DFT results

HISS gives a Ga vacancy near the interface of SiO2 on polar GaN (1.2 Å into the GaN from interface 2 (N-face (000-1) GaN against SiO2), site bonded to 4 N) (remark: one site in one model; the defect moves or rebonds away from this site; includes a wider rearrangement of the stack; not converged with the cell's size; an unsure charge correction; the same calculation in HSE06 missed its lab check) a transition level above valence band of GaN (0/-3) of 2.46 eV.